{"compound": "ZnCdGe2As4", "space_group": "I-4, tetragonal", "method": "evGW0 from r2SCAN", "least direct gap by evGW0 [eV]": 0.80}
{"compound": "BaY2S4", "space_group": "Pnma", "method": "evGW0 from r2SCAN", "least direct gap by evGW0 [eV]": 3.49}
{"compound": "Sr2BaO3", "space_group": "P-3m1, trigonal", "method": "evGW0 from r2SCAN", "least direct gap by evGW0 [eV]": 5.09}
{"compound": "In2Mg3Cl8", "space_group": "C2/m, monoclinic", "method": "evGW0 from r2SCAN", "least direct gap by evGW0 [eV]": 6.37}